Calculated properties

Within r²SCAN+rVV10, LaPdPb in P6̄2m is found to have a formation energy from the elements of -0.9 eV atom⁻¹. A sheet of MnAs₂F₁₂ in P1̄ (layer count 1) was studied in r²SCAN+rVV10, where its magnetic moment per atom equals 0.3 μB per atom. Within DFT-LDA, a neutral hafnium vacancy (V_Hf) in Hf₂Zr₂CN₃ in R3̄m (32-atom simulation cell) is found to have a density of states within about 0.4 eV of the Fermi energy of 0.235 states/eV per atom. Within r2SCAN meta-GGA, the (112̄0) surface of RaCd₂As₂ in P3̄m1 (6.8 Å thick film) is found to have an E_vac − E_CBM of 3.3 eV. Within r2SCAN meta-GGA, a neutral rubidium vacancy (V_Rb) in RbAlS₂ in C2 (32-atom simulation cell) is found to have a calculated largest gap near E_F of 3.866 eV and a calculated HOMO-LUMO energy gap ΔE_HL of 0.000 eV. Fe substituting for Ge in Zr3GeO8 in I-42m (1 in 4) was studied in r²SCAN+rVV10, where its energy of substitution equals 2.4 eV. Ta₂MoWN₂ in P4mm was studied in RPA@r²SCAN, where its mixing enthalpy with respect to P4/nmm TaMoN and P4/nmm TaWN equals -2.368 meV per atom. The (100) surface of TiFe₂Al₅ in I4/mmm (3.9 Å thick film) was studied in MACE-MPA-0 (machine-learned potential), where its surface energy σ equals 1.7 J/m^2. Within r²SCAN+SOC, a neutral lanthanum vacancy (V_La) (next to 12 La) in MgLa₇ in Fm3̄m (32-atom simulation cell) is found to have a density of states within about 0.4 eV of the Fermi energy of 1.293 states/eV per atom. Within r2SCAN meta-GGA, neutral antisite nickel on the platinum sublattice (Ni_Pt) (next to 7 Ni and 5 Pt) in Pt₇Ni₅ in P2/m (24-atom simulation cell) is found to have a density of states within about 0.4 eV of the Fermi energy of 1.006 states/eV per atom, a spin polarization near E_F of -51.44 %, a net spin magnetisation per cell of 14.27 Bohr magnetons and a maximum local spin moment of 1.035 Bohr magnetons. Within DFT (PBEsol), In substituting for Nb in C15 NbCr2 in Fd-3m (1 in 8) is found to have a density of states within about 0.4 eV of the Fermi energy of 0.938 states/eV per atom. The (11-20) surface of BaThSb2 in R-3m (4.6 Å film) was studied in HISS, where its ionization energy equals 4.4 eV. Rb2TeSe2 in Cmc21 was studied in r2SCAN meta-GGA, where its bulk modulus B equals 16 GPa. Within DFT (PBEsol), TiTa₂W₄ in C2/m is found to have a V/N of 16 A^3/atom. Within r²SCAN+rVV10, Ti2Ni in Fd-3m is found to have a density of states within about 0.4 eV of the Fermi energy of 1.219 states/eV per atom. A neutral Si vacancy (site 5 of 6) in SnGe3Si6 in Cm (30-atom cell) was studied in mBJ (remark: doubtful), where its net spin magnetisation per cell equals 0.150 Bohr magnetons and its maximum local spin moment equals 0.026 Bohr magnetons. Within DFT-LDA, a neutral yttrium vacancy (V_Y) (next to 4 S and 2 Te) in Y₃Te₂S₂ in P1̄ (35-atom supercell, referenced to the pure elements) (remark: doubtful: it includes the strain energy of another functional's geometry) is found to have a formation energy of 3.1 eV. V₈Mo₄Cr in C2/m was studied in SevenNet-l3i5 (machine-learned potential), where its Voigt–Reuss–Hill shear modulus equals 46.01 GPa, its VRH-averaged elastic modulus E equals 127.5 GPa, its ν_H equals 0.385, its polycrystalline P-wave velocity equals 5.647 km s⁻¹, its v_t (polycrystal) equals 2.439 km s⁻¹ and its Debye temperature from elastic constants equals 341.0 K. A neutral S-on-Sn antisite (next to 2 S and 4 Se) in ZrSn2SSe5 in Cm (27-atom cell) was studied in r²SCAN+D3(BJ), where its average displacement of first-nearest-neighbor atoms away from the defect site equals -0.046 angstrom and its displacement d_max of the most displaced host atom equals 0.174 angstrom. Selenium at the sulfur position (Se_S) (site 3 of 4) in TiSn₃S₈ in P3̄m1 (on 1 of 24 sublattice sites) was studied in r²SCAN+D3(BJ), where its unit-cell parameter a equals 3.610 angstrom, its cell length c equals 23.59 angstrom, its average nearest-neighbor distance at the 3-coordinate dopant site equals 2.663 angstrom and its ΔV/V (per-atom volumes) equals 0.669 %. Al substituting for Mn in Ag4Mn3Te8 in R-3m (1 in 6) was studied in r2SCAN meta-GGA, where its unit-cell parameter a equals 8.194 angstrom, its cell length c equals 21.08 angstrom, its average nearest-neighbor distance at the 6-coordinate dopant site equals 2.798 angstrom and its ΔV/V (per-atom volumes) equals 0.580 %. Within DFT (PBEsol), the (110) surface of Cu₂HgSiS₂Se₂ in Fmm2 (13.9 Å thick film) is found to have a surface energy σ of 0.5 J/m^2. Within r2SCAN meta-GGA, Zr₃Pd₄Sb₄ in P1 is found to have a density of states within about 0.4 eV of the Fermi energy of 0.311 states/eV per atom. The (101̄0) surface of ordered Sn₀.₂₅Si₀.₂₅Ge₀.₅ in P3̄m1 (H-terminated 7.1 Å slab) was studied in HSE06 hybrid DFT, where its calculated direct band gap equals 1.244 eV.